Computed values

Within PBE, HfZr2Nb2N5 in R3m (at 16 GPa) is found to have a density of states within about 0.2 eV of the Fermi level of 0.340 states/eV per atom.

B11 TiAg in P4/nmm was studied in PBEsol, where its density of states within about 0.2 eV of the Fermi level equals 0.464 states/eV per atom and its mean Fermi velocity equals 3.943 10⁵ m/s.

Within LDA, trigonal GaBNP in P3m1 (at 1.5 GPa) is found to have a density of states within about 0.2 eV of the Fermi level of 0.147 states/eV per atom.

Within WC, NbNi3 in I4/mmm (on the lattice of VNi3) is found to have a density of states within about 0.2 eV of the Fermi level of 0.391 states/eV per atom, a mean Fermi velocity of 4.259 10⁵ m/s and a largest spin moment on one atom of 0.000 μB.

IrAgGa6 in P-6m2 was studied in optB88-vdW, where its density of states within about 0.2 eV of the Fermi level equals 0.390 states/eV per atom.

MnFe in P4/mmm was studied in AM05 (remark: doubtful), where its density of states within about 0.2 eV of the Fermi level equals 1.489 states/eV per atom and its mean Fermi velocity equals 3.273 10⁵ m/s.

Within PBEsol, monoclinic Co2InSb in P2_1 (+1.5% uniaxial strain along [001]) (remark: doubtful: the average over energy may be far from the value at the Fermi level itself, and can even change the other way) is found to have a density of states within about 0.2 eV of the Fermi level of 0.601 states/eV per atom.

tetragonal Sb2OTe2 in P4/nmm was studied in r2SCAN+rVV10 (remark: doubtful), where its density of states within about 0.2 eV of the Fermi level equals 0.056 states/eV per atom.

An ultrathin sheet of BaSnSe2Te was studied in r2SCAN, where its density of states within about 0.2 eV of the Fermi level equals 1.149 states/eV per atom.

tetragonal Zr2CN in P4/mmm was studied in PBE, where its density of states within about 0.2 eV of the Fermi level equals 0.250 states/eV per atom and its mean Fermi velocity equals 8.047 10⁵ m/s.

Within LDA, cubic Nb in Im-3m is found to have a density of states within about 0.2 eV of the Fermi level of 1.497 states/eV per atom and a mean Fermi velocity of 5.691 10⁵ m/s.

rhombohedral CaZrP2 in R-3m was studied in PBEsol, where its density of states within about 0.2 eV of the Fermi level equals 0.160 states/eV per atom and its mean Fermi velocity equals 5.780 10⁵ m/s.

Within LDA, tetragonal TaVSe5 in I4mm is found to have a density of states within about 0.2 eV of the Fermi level of 0.667 states/eV per atom.

cubic Au3Cd in Fm-3m was studied in TPSS, where its density of states within about 0.2 eV of the Fermi level equals 0.278 states/eV per atom and its mean Fermi velocity equals 13.97 10⁵ m/s.

Within PBE, tetragonal AgAuMn2As2 in P-4m2 is found to have a density of states within about 0.2 eV of the Fermi level of 0.443 states/eV per atom, a spin polarisation near the Fermi level of -12.25 % and a largest spin moment on one atom of 3.418 μB.

WReSe4 in P-6m2 was studied in LDA, where its density of states within about 0.2 eV of the Fermi level equals 0.587 states/eV per atom and its largest spin moment on one atom equals 0.000 μB.